the metathesis reaction ScCl3 + Al(CH3)3 → Sc(CH3)Cl2 + Al(CH3)2Cl in the gas phase was studied in ωB97X-D3(BJ), where its first reactant's reacting Sc–Cl bond length equals 2.27 Å, its Mayer bond order of the first reactant's reacting scandium–chlorine bond equals 1.09, its q(Sc) (Hirshfeld, reactant 1) equals 0.70 e, its reacting Al-C bond distance in reactant 2 equals 1.96 Å, its Mayer bond order of the reacting Al-C bond in the second reactant equals 1.05 and its q(Al) (Hirshfeld, second reactant) equals 0.59 e. Within ωB97X-D3(BJ), gaseous MoMeCl4 (name: tetrachloro(methyl)molybdenum) is found to have a ZPE correction of 1.142 eV. Within r²SCAN, Yb-doped layered hexagonal AlN (16.7% of cation sites, layers held flat) (stress-free, one quasi-random Al40Yb8N48 cell) (remark: not checked against measurements) is found to have an a of 3.391 Å and a unit-cell edge c of 4.338 Å. Within CCSD(T)//ωB97X-D3(BJ), the gas-phase EI fragmentation pathway Sb(NH2)3 + e⁻ → [Sb(NH2)2]⁺ + NH2 + 2e⁻ (remark: not checked against measurements) is found to have a thermochemical threshold Eth(0 K) of 9.38 eV. Ni impurity at the Σ5 (210)[001] symmetric tilt grain boundary in face-centered cubic Rh (substituting on the most compressed Rh site, one solute atom per 0.81 nm²) was studied in r²SCAN (remark: this method missed its lab check), where its solute binding energy relative to a substitutional site in bulk Rh, negative if bound equals -0.07 eV. H bound to the C vacancy in zirconium carbide in Fm-3m (H next to 6 Zr, including the vacancy's formation, H taken from H2 gas, removed C referred to the pure element) was studied in r2SCAN+rVV10 on rescaled r2SCAN geometries (remark: not checked against measurements), where its solution energy without ZPE correction equals 0.05 eV and its solution energy with zero-point vibrational energy (ZPVE) evaluated at the r2SCAN level equals 0.06 eV. the aqueous equilibrium [WOF3(OH)(H2O)] ⇌ [WO2F3(H2O)]⁻ + H⁺ was studied in PBE0-D3(BJ)/SMD//B3LYP-D4 with 12 explicit outer waters (remark: the same calculation in ωB97M-V/SMD missed its lab check; the method's mean absolute error on like measurements is 2.2 log units), where its negative base-10 logarithm of the acid dissociation constant at 25 °C equals 0.0. SrTiO3 perovskite ((001) film clamped to the lattice of SrRuO3, space group Cc, pseudocubic axes a ≤ b, single domain at 0 K and fixed strain) was studied in GGA-PBEsol (remark: the same calculation in r2SCAN+rVV10 missed its lab check; functionals disagree over twofold along one direction; functionals disagree on how polar it is; the cell is polar, so this may be a frozen ferroelectric's response; its symmetry isn't settled; omits the quantum motion that keeps real SrTiO3 non-polar), where its Tr(ε_static)/3 equals 287, its static dielectric constant perpendicular to the film equals 257, its static relative permittivity along the a axis equals 300, its zero-frequency dielectric constant for E ∥ b equals 303 and its static relative permittivity along the c axis equals 257. Bis(cyclopentadienyl)ruthenium adsorbed on Mo(110) (clean surface) (1.12 nm² cell) was studied in transition-state theory on r2SCAN+rVV10 (remark: crowded by its periodic images; the adsorbed molecule has a nearly broken bond), where its Arrhenius activation energy for molecular desorption (250 °C) equals 4.00 eV, its lg(A/s⁻¹) for desorption of the undissociated molecule, T = 250 °C equals 17.2, its decadic logarithm of the molecular desorption rate constant in s⁻¹ at 150 °C equals -30.5, its decadic logarithm of the molecular desorption rate constant in s⁻¹ at 250 °C equals -21.3, its decadic logarithm of the molecular desorption rate constant in s⁻¹ at 350 °C equals -15.1 and its decadic logarithm of the molecular desorption rate constant in s⁻¹ at 450 °C equals -10.7. Within HSE06-D3(BJ)//r2SCAN+rVV10, the reaction Zn* + 2 F* + C2H6(g) → Zn vacancy + ZnF(C2H5)(g) + HF(g) at a top Zn atom (originally bonded to 5 F) on ZnF2(110) (1.65 nm² cell) (remark: r2SCAN+rVV10 missed its lab check on which materials etch) is found to have an overall ΔE per removed atom of 4.24 eV. An O atom (bonded to 3 In and 1 Ga; 3.29 Å from the defect) at an O vacancy holding two H (charge +2; as one H on metal and a hydroxyl; the missing O was bonded to 3 In and 1 Zn; nearest metals Zn at 1.8 Å, In at 2.1 Å, In at 2.4 Å, In at 2.4 Å and Ga at 3.8 Å) in amorphous In-Ga-Zn oxide (In:Ga:Zn = 2:1:1) was studied in r²SCAN (remark: not checked against measurements; a learned potential made the glass; without the cell's charged background, about 0.2 eV higher per unit of positive charge; with the core hole its sign may differ), where its initial-state ΔBE(O 1s) vs. the O mean in the defect-free film equals -0.43 eV and its initial-state chemical shift of the O 1s XPS binding energy from the same atom's defect-free value equals 0.17 eV. Within harmonic transition-state theory on rev-vdW-DF2, the reaction MoF5* → MoF4* + F* on Si-terminated hexagonal MoSi2(10-11) (remark: this method missed its lab check on barriers; the surface itself rearranges; it probably has a faster way to split; further bonds break past the saddle) is found to have a log10 of the forward rate constant in s⁻¹ at 200 °C of 11.4, a log10 of the forward rate constant in s⁻¹ at 300 °C of 11.7, a log10 of the forward rate constant in s⁻¹ at 400 °C of 11.8, a lg(k_rev/s⁻¹) at 300 °C, site-normalised, unit coverages of 6.3 and a log₁₀ of the surface reaction probability per collision from the gas phase at 300 °C of 0.0. Within GGA-PBEsol, HfO2 (Pca2₁) (stress-free) (remark: not checked against measurements) is found to have a mean high-frequency relative permittivity of 5.14. Within DD-r2SCAN, Mo on Ge's site in rutile GeO2 in P42/mnm (in its lowest form at each charge) (remark: not checked against measurements) is found to have a min eig(Pij), elastic dipole tensor, q = +2, EF − E_VBM = 0 (positive for expansion) of 5.2 eV, an intermediate principal component of the defect elastic dipole in charge state +2, Fermi energy at the valence-band maximum, positive for a defect that expands the host of 12.4 eV and a largest elastic dipole eigenvalue at charge +2, Fermi energy at the valence-band maximum (positive if the lattice expands) of 16.8 eV. Within HSE06+rVV10 on r2SCAN+rVV10 geometries, In adatom on free-standing tetravacancy graphene (missing one C and its 3 nearest neighbours) (remark: the same calculation in r2SCAN+rVV10 missed its lab check) is found to have a binding energy at the global-minimum site with respect to the free atom, positive if bound of 2.54 eV and a lowest-energy-site energy with respect to an adatom on the pristine monolayer of -1.60 eV. Within ωB97M-V//ωB97X-D3(BJ), Sn(OH)⁻ formation by electron attachment to gas-phase SnF(OH) with loss of a neutral fluorine atom (remark: not checked against measurements) is found to have a thermochemical threshold Eth(0 K) of 4.52 eV. Within r2SCAN-D4//ωB97X-D3(BJ), gaseous BO2 (name: boron dioxide) (remark: this method's mean absolute error is over its lab check's limit) is found to have an adiabatic EA of 4.05 eV. The Cl_{As} defect in c-boron arsenide was studied in G0W0 from r2SCAN + r2SCAN relaxation energies (remark: not converged with the cell's size; not checked against measurements), where its (2+/+) thermodynamic transition level above the valence band edge equals 0.49 eV. Within HSE06 on r2SCAN geometries, an O atom (bonded to 1 In and 3 Zn; 3.32 Å from the defect) at an O vacancy holding one H (charge -1; as H on metal; the missing O was bonded to 2 In and 1 Zn; nearest metals In at 2.0 Å, In at 2.1 Å, Zn at 2.7 Å, Zn at 3.5 Å and In at 3.6 Å) in amorphous InGaZnO4 with a low mass density of 5.53 g cm⁻³ (remark: such values missed their lab check; a learned potential made the glass; it may ionize in a larger cell; metals trap two of the electrons, and in HSE06 such forms are almost never as stable as charge +1) is found to have an oxygen-17 quadrupolar coupling C_Q of 2.27 MHz. a free pair of neutral rubidium and palladium atoms (lowest electronic state found, spin-unrestricted) was studied in scalar-relativistic PBE0 (remark: unlike r2SCAN's), where its 2M_S at R = 0.4 Å equals 3. Ca and Zr co-doped wurtzite GaN (8.33% and 8.33% of cation sites, respectively) (stress-free, one quasi-random Ga40Ca4Zr4N48 cell) was studied in r2SCAN+rVV10, where its mean Z*⊥(Ga), perpendicular to c equals 2.67 e, its mean Z*33 of Ga (3 ∥ c) equals 2.79 e, its mean Z*⊥(Ca), perpendicular to c equals 2.18 e, its mean Z*33 of Ca (3 ∥ c) equals 2.40 e, its mean Z*⊥(Zr), perpendicular to c equals 3.86 e and its mean Z*33 of Zr (3 ∥ c) equals 4.36 e. Within binary-encounter-Bethe (BEB) theory on Hartree-Fock orbitals with an ωB97M-V threshold, gaseous GaCl2(NHtBu) (name: (tert-butylamido)dichlorogallium) (remark: not checked against measurements) is found to have a k_ion (Maxwellian electrons, kBT = 2 eV) of 3.4e-16 m³/s, a k_ion (Maxwellian electrons, kBT = 3 eV) of 3.2e-15 m³/s, a k_ion (Maxwellian electrons, kBT = 5 eV) of 2.3e-14 m³/s and a k_ion (Maxwellian electrons, kBT = 10 eV) of 1.3e-13 m³/s. The cell's unreacted O-H bonds (17, held in place) around the step O-H* + SiCl4 → O-SiCl3* + HCl on hydroxylated α-Al2O3(0001), with 15.3 bridging OH per nm² (1.4 nm² cell) was studied in PBEsol Born charges (remark: not checked against measurements; the product may have lower forms; rough, from few k-points), where its combined infrared band strength of their stretches following the step, for polarisation normal to the surface equals 90 km/mol. Within r²SCAN, an O atom (neighbours Ga at 1.87 Å (which has 4 O), Ga at 1.89 Å (5 O), In at 2.02 Å (5 O)) in amorphous ternary oxide containing indium and gallium in a mole ratio of 1 to 1 (defect-free, quenched sample 3) (remark: not checked against measurements; a learned potential made the glass) is found to have an initial-state ΔBE(O 1s) vs. the O mean in the defect-free film of -0.08 eV. the gas-phase dissociative electron attachment e⁻ + InF3(SMe2) → InF3⁻ + Me2S was studied in r2SCAN-D4//ωB97X-D3(BJ) (remark: not checked against measurements), where its thermochemical threshold Eth(0 K) equals -1.20 eV. Al(N(CH3)2)2F adsorbed on Al-terminated Al3Ta(110) was studied in r2SCAN+rVV10//rev-vdW-DF2 (remark: the same calculation in rev-vdW-DF2 missed its lab check), where its binding energy to the surface (negative if bound) equals -3.37 eV and its formation energy relative to Al(s), CH4(g), NH3(g), HF(g) and H2(g) equals -0.93 eV. Within ωB97M(2)//PBE0-D3(BJ), the gas-phase reaction PF2 → PF + F is found to have a ΔH_diss(298 K) of the bond of 494.6 kJ/mol. Within HSE, interstitial C in β-Ga2O3 in C2/m (net spin 0 μB at charge +4 and 1 μB at charge +3) (remark: one charge is never the lowest (negative U); such values missed their lab check) is found to have a lattice relaxation energy in charge state +4, starting from the relaxed structure of charge state +3 of 2.27 eV, a Huang–Rhys S of the final charge state +4 after a vertical transition at the geometry of charge state +3 of 49, an accepting-mode phonon energy ħΩ for charge state +4, along the +4/+3 configuration coordinate of 44 meV and an accepting-mode phonon energy ħΩ for charge state +3, along the +4/+3 configuration coordinate of 47 meV. Within r2SCAN + T-matrix and Boltzmann transport, the Br_{Si} defect in diamond cubic silicon (charge +1, no free-carrier scattering, 1e20 defects/cm³) (remark: this method missed its lab check on dopants that give free carriers; rough, as its electronic state depends on the k-points) is found to have a mean inverse phonon lifetime at 1 THz from defect-induced force-constant changes alone of 0.39 ns⁻¹, a mean inverse phonon lifetime at 1.5 THz from defect-induced force-constant changes alone of 2.1 ns⁻¹, a mean inverse phonon lifetime at 2 THz from defect-induced force-constant changes alone of 7.7 ns⁻¹, a mean inverse phonon lifetime at 3 THz from defect-induced force-constant changes alone of 140 ns⁻¹, a mean inverse phonon lifetime at 4 THz from defect-induced force-constant changes alone of 180 ns⁻¹ and a mean inverse phonon lifetime at 6 THz from defect-induced force-constant changes alone of 110 ns⁻¹. Within r2SCAN + T-matrix and Boltzmann transport, Ge on Si's site in 3C-SiC in F-43m (neutral, 1e20 defects/cm³) (remark: this method missed its lab check; may not be converged in the phonon mesh) is found to have a κL reduction at 300 K of 48 % and an added lattice thermal resistivity Δ(1/κL) at 300 K of 1.8 m K/kW. Within r2SCAN+rVV10, a freestanding (111)-oriented Hf0.5Zr0.5O2 thin film 5 cation layers thick, cut from the ferroelectric orthorhombic Pca2_1 phase (polar axis c, Hf and Zr in alternate planes, with 2 × (O replaced by 2 F) on each face per 45 Å² cell) (remark: not checked against measurements) is found to have a cation layer 1–2 spacing change vs. bulk (layer 1 at the positive polar face) of 0.8 %, a cation layer 2–3 spacing change vs. bulk (layer 1 at the positive polar face) of 0.6 %, a cation layer 3–4 spacing change vs. bulk (layer 1 at the positive polar face) of 0.7 % and a cation layer 4–5 spacing change vs. bulk (layer 1 at the positive polar face) of 1.1 %. Within transition-state theory on rev-vdW-DF2//r2SCAN+rVV10, the reaction Ru(chd)(CO)3 → Ru(chd)(CO)2* + CO (Ru(chd)(CO)3 = tricarbonyl(1,3-cyclohexadiene)ruthenium) at a full inhibitor layer of bis(dimethylamino)dimethylsilane (bound by SiMe2(NMe2)2 + H* → SiC4H12N* + C2H7N; 2.1 per nm²) on OH-terminated amorphous SiO2 (4.1 OH nm⁻²) (1.45 nm² cell, gas at 10 Pa) (remark: not checked against measurements; one patch of a glass that a learned potential made; the slab has a lower form; with estimated vibrations) is found to have a base-10 logarithm of the per-site net rate in s⁻¹ at 150 °C, assuming no competing reactions of -21.3, a base-10 logarithm of the per-site net rate in s⁻¹ at 250 °C, assuming no competing reactions of -17.3 and a base-10 logarithm of the per-site net rate in s⁻¹ at 350 °C, assuming no competing reactions of -14.6.